Mg₂GeTe₄ (I4̄, no. 82), (110)-oriented surface
functional: r2SCAN+rVV10
surface energy σ: 0.6 J m⁻²

MoY₂N₄ (Pnma, no. 62)
functional: hybrid DFT (HSE06)
cell volume per atom: 15 Å^3/atom

CdBa₂As₂ (Cmc2₁, no. 36), neutral V_Cd, Cd-rich conditions
functional: DFT (r2SCAN)
formation enthalpy: 2.1 eV

AlZnCuPt₄Li (P4/mmm, no. 123)
functional: DFT (PBEsol)
bulk modulus: 179 GPa